DFT results

r2SCAN+rVV10 gives a cluster of 3 Co atoms on adsorbate-free Si(100) in the p(2×2) buckled-dimer reconstruction (lowest-lying isomer found, unreacted with the support) (remark: this method missed its lab check; an atom lies within the surface; the intact adatom is only metastable; rests on an intact structure that is metastable against reacting with the surface; the flat form isn't level) a binding energy per atom against isolated adatoms (positive if bound) of 0.13 eV.
RPBE predicts that a 6-atom Sb cluster on TiN(111) capped by 1 ML NH occupying the N sites of the following layer (lowest-lying isomer found, unreacted with the support) (remark: the same calculation in r2SCAN+rVV10 missed its lab check; the intact adatom is only metastable; another search's cluster is lower in this method; an idealized termination) has a binding energy per atom against isolated adatoms (positive if bound) of 1.93 eV and an energy to detach one atom as an isolated adatom of 2.29 eV.
r2SCAN+rVV10 gives a 4-atom Ir cluster on bare monoclinic ZrO2(-111) (lowest form found, unreacted with the surface) (remark: this method missed its lab check; rests on an intact structure that is metastable against reacting with the surface) a binding energy per atom against isolated adatoms (positive if bound) of 1.82 eV, an energy to detach one atom as an isolated adatom of 2.48 eV and an energy to split into adsorbed clusters of 2 and 2 atoms of 2.82 eV.
DFT-PBEsol gives a supported Co2 cluster on SiO2(101) in the α-cristobalite phase (NH2 density 4.9 nm⁻²) (lowest-lying isomer found, unreacted with the support) (remark: the same calculation in r2SCAN+rVV10 missed its lab check; rests on an intact structure that is metastable against reacting with the surface; the surface is metastable, as it has a lower form) a binding energy per atom against isolated adatoms (positive if bound) of 0.22 eV, an energy to detach one atom as an isolated adatom of 0.44 eV, an energy per atom relative to the bulk metal of 3.29 eV and a binding energy per atom against free atoms (positive if bound) of 2.53 eV.
DFT-PBEsol predicts that a 3-atom Sn cluster on Ag(111) (lowest form found, unreacted with the surface) (remark: the same calculation in r2SCAN+rVV10 missed its lab check) has a binding energy per atom against isolated adatoms (positive if bound) of 0.51 eV and an energy to detach one atom as an isolated adatom of 0.86 eV.
rev-vdW-DF2 gives Mo_6 on hydroxylated m-HfO2(-111) (2.3 terminal and 2.3 bridging OH groups per nm²) (lowest-lying isomer found, unreacted with the support) (remark: the same calculation in r2SCAN+rVV10 missed its lab check; the intact adatom is only metastable; rests on an intact structure that is metastable against reacting with the surface) a binding energy per atom against isolated adatoms (positive if bound) of 2.63 eV and an energy to detach one atom as an isolated adatom of 3.78 eV.
rev-vdW-DF2 predicts that a 3-atom indium cluster supported on bare β-Si3N4(0001) (lowest-lying isomer found, unreacted with the support) (remark: the same calculation in r2SCAN+rVV10 missed its lab check; the surface is metastable, as it has a lower form) has a binding energy per atom against isolated adatoms (positive if bound) of 0.03 eV, an energy to detach one atom as an isolated adatom of -0.46 eV and a binding energy per atom against free atoms (positive if bound) of 2.92 eV.
rev-vdW-DF2 gives a 3-atom Fe cluster on bare MgO(100) (lowest form found, unreacted with the surface) (remark: the same calculation in r2SCAN+rVV10 missed its lab check; a cluster changed between flat and heaped in this method; its magnetic state differs between methods; the flat form isn't level) a binding energy per atom against isolated adatoms (positive if bound) of 1.06 eV, an energy to detach one atom as an isolated adatom of 1.73 eV, an energy per atom relative to the bulk metal of 2.53 eV and a binding energy per atom against free atoms (positive if bound) of 2.50 eV.
RPBE predicts that the Au_2 cluster on W(110) with a 1/2 ML (2×1) O overlayer in threefold hollows (lowest-lying isomer found, unreacted with the support) (remark: the same calculation in r2SCAN+rVV10 missed its lab check) has a binding energy per atom against isolated adatoms (positive if bound) of 0.03 eV, an energy to detach one atom as an isolated adatom of 0.05 eV, an energy per atom relative to the bulk metal of 0.06 eV and a binding energy per atom against free atoms (positive if bound) of 2.40 eV.
r2SCAN+rVV10 gives an adsorbed iron cluster of 2 atoms on clean RuO2(110) (lowest-lying isomer found, unreacted with the support) (remark: this method missed its lab check; the slab's magnetism may be an artefact) a binding energy per atom against isolated adatoms (positive if bound) of 0.06 eV, an energy to detach one atom as an isolated adatom of 0.12 eV, an energy per atom relative to the bulk metal of 0.67 eV and a binding energy per atom against free atoms (positive if bound) of 4.21 eV.
RPBE gives an adsorbed magnesium cluster of 4 atoms on clean TaC(100) (lowest-lying isomer found, unreacted with the support) (remark: the same calculation in r2SCAN+rVV10 missed its lab check) a binding energy per atom against isolated adatoms (positive if bound) of 0.57 eV, an energy to detach one atom as an isolated adatom of 0.89 eV, an energy per atom relative to the bulk metal of 0.10 eV, a binding energy per atom against free atoms (positive if bound) of 1.23 eV and an energy to split into adsorbed clusters of 2 and 2 atoms of 1.01 eV.
HSE06+D3(BJ)//r2SCAN+rVV10 predicts that a 4-atom Pt cluster on monolayer MoSe2 (lowest form found, unreacted with the surface) (remark: the same calculation in r2SCAN+rVV10 missed its lab check) has a binding energy per atom against isolated adatoms (positive if bound) of 0.67 eV, a binding energy per atom against free atoms (positive if bound) of 3.62 eV and an energy to split into adsorbed clusters of 2 and 2 atoms of 2.51 eV.
rev-vdW-DF2 predicts that a cluster of 2 Mg atoms on adsorbate-free Ge(100) in the p(2×2) buckled-dimer reconstruction (lowest-lying isomer found, unreacted with the support) (remark: the same calculation in r2SCAN+rVV10 missed its lab check; may include a change of the surface itself; the flat form may be barely stable, or a saddle; the flat form isn't level) has a binding energy per atom against isolated adatoms (positive if bound) of 0.04 eV, an energy to detach one atom as an isolated adatom of 0.08 eV, an energy per atom relative to the bulk metal of -0.18 eV and a binding energy per atom against free atoms (positive if bound) of 1.55 eV.
r2SCAN+rVV10 gives a 6-atom zinc cluster supported on bare β-Mo2N(001) (lowest-lying isomer found, unreacted with the support) (remark: this method missed its lab check; the slab's magnetism may be an artefact) a binding energy per atom against isolated adatoms (positive if bound) of 0.16 eV, an energy to detach one atom as an isolated adatom of 0.12 eV, an energy per atom relative to the bulk metal of -0.27 eV, a binding energy per atom against free atoms (positive if bound) of 1.96 eV, an energy to split into adsorbed clusters of 4 and 2 atoms of 0.92 eV and an energy to split into adsorbed clusters of 3 and 3 atoms of 0.90 eV.
DFT-PBEsol gives a 5-atom Pt cluster on Rh(111) (lowest form found, unreacted with the surface) (remark: the same calculation in r2SCAN+rVV10 missed its lab check; a larger cell may hold a lower, longer shape) a binding energy per atom against isolated adatoms (positive if bound) of 0.61 eV, an energy to detach one atom as an isolated adatom of 1.10 eV, an energy per atom relative to the bulk metal of 0.57 eV and an energy to split into adsorbed clusters of 3 and 2 atoms of 1.22 eV.
r2SCAN+rVV10 gives an adsorbed magnesium cluster of 6 atoms on clean InP(110) (lowest-lying isomer found, unreacted with the support) (remark: this method missed its lab check; the intact adatom is only metastable; a larger cell may hold a lower, longer shape; the flat form isn't level) a binding energy per atom against isolated adatoms (positive if bound) of -0.01 eV and an energy to detach one atom as an isolated adatom of 0.13 eV.